CuCoIn2Se5 [P1] was studied in r2SCAN+rVV10, where its volume equals 23.0 Å³ per atom. BiCoO3 [Pnma] was studied in r2SCAN meta-GGA, where its density equals 9.63 g/cm³ and its cohesive energy equals 4.31 eV/atom. NaYbSiO4 [Pnma] was studied in r2SCAN meta-GGA (remark: the magnetic order is undecided), where its net magnetic moment equals 0.14 μB per atom. Within r2SCAN meta-GGA, the (10-11) surface of Fe<sub>3</sub>RhSi<sub>4</sub> [R3] is found to have a surface energy of 1.89 J/m².